Cs2GaTiCl6 (Immm); r2SCAN+U+rVV10; unsigned quadrupole coupling constant (QCC) of Ga 1.52 MHz; Ga NQR frequency ν$_{NQR}$ (highest line) 0.761 MHz; main component V$_{zz}$ of the EFG tensor at Ti 8.72 ×10²¹ V/m²; asymmetry parameter η of the Ti EFG tensor 0.09; unsigned quadrupole coupling constant (QCC) of Ti 52.1 MHz; Ti NQR frequency ν$_{NQR}$ (highest line) 11.1 MHz
Rb6NbP4 (P63mc); r2SCAN+rVV10; intraband plasma frequency 0.44 eV; r.m.s. Fermi speed 0.47 ×10⁵ m/s; λ × ρ$_{0}$ 137 ×10⁻¹⁶ Ω m²; lowest Drude plasma frequency 0.42 eV; ħω_p (max) 0.49 eV; ρλ along the most favorable axis 116 ×10⁻¹⁶ Ω m²
B$_{6}$Sb (R-3m); r²SCAN; Bader volume averaged over B sites 8.4 Å3; Bader volume averaged over Sb sites 22.0 Å3
Mg$_{2}$FeI$_{6}$ (C2/m); r2SCAN+U+rVV10; atomic volume 34 Å^3/atom
SrMgAgAu (R3m); r²SCAN; silver 4d occupation number per atom 9.9; silver 4d band centre (filled states only, Fermi level at zero) -5.22 eV; gold 5d occupation number per atom 9.8; gold 5d band centre (filled states only, Fermi level at zero) -4.84 eV
VSe2 (C2/m); r2SCAN+rVV10; L* (CIELAB colour) 70; a* value 0.00; b* value 12; CIELAB chroma 12
FeCoIr$_{2}$ (P4/mmm); r²SCAN; L* (CIELAB colour) 89; a* value -1; b* value 1; CIELAB chroma 2
Sc$_{3}$TaFe$_{8}$ (R3m); r²SCAN; atomic volume 14 Å^3/atom
ScIr$_{6}$Al$_{5}$ (Immm); r²SCAN; elastic stiffness constant C$_{44}$ 134 GPa; elastic stiffness constant C$_{55}$ 108 GPa; elastic stiffness constant C$_{66}$ 134 GPa
MnICl (P2$_{1}$/m); r2SCAN+U+rVV10 shifted to the HSE06 gap; long-wavelength refractive index 1.99; ion-clamped dielectric constant 3.97; refractive index at a wavelength of 589 nm 2.05; Δn (long-wavelength limit) 0.049; birefringence (λ = 589 nm) 0.058; Abbe number V$_{d}$ 23
CaGe2As2 (P42mc); r²SCAN; NN Ge–As separation 2.41 angstrom; NN Ca–As separation 3.15 angstrom
KBiSn$_{2}$F$_{8}$ (P2/m); r2SCAN+rVV10; ΔH$_{f}$ -2.6 eV per atom
Sr-122 (I4/mmm); r²SCAN; intraband plasma frequency 0.98 eV; r.m.s. Fermi speed 2.93 ×10⁵ m/s; λ × ρ$_{0}$ 160 ×10⁻¹⁶ Ω m²; lowest Drude plasma frequency 0.96 eV; ħω_p (max) 1.01 eV; ρλ along the most favorable axis 149 ×10⁻¹⁶ Ω m² [experiment: plasma energy 1.5 eV (single crystal, in the basal plane, low-frequency Drude component, above the spin density wave transition, approximate, optical reflectance)]
BaP6N12H4 (Fmm2); r²SCAN; effective mass of electrons along the crystallographic c axis 0.77 m_e; electron mass parallel to the b-axis 0.80 m_e; a-axis electron effective mass 1.1 m_e
FeCo$_{3}$Ir (C2/m); r²SCAN; magnetic moment 1.9 μB/atom
Sc$_{2}$Fe$_{3}$Co (R-3m); r²SCAN; imaginary dielectric function ε$_{2}$ (interband only) at 0.5 eV 29; imaginary dielectric function ε$_{2}$ (interband only) at 0.75 eV 37; imaginary dielectric function ε$_{2}$ (interband only) at 1 eV 54; imaginary dielectric function ε$_{2}$ (interband only) at 1.25 eV 35; imaginary dielectric function ε$_{2}$ (interband only) at 1.5 eV 38; imaginary dielectric function ε$_{2}$ (interband only) at 2 eV 22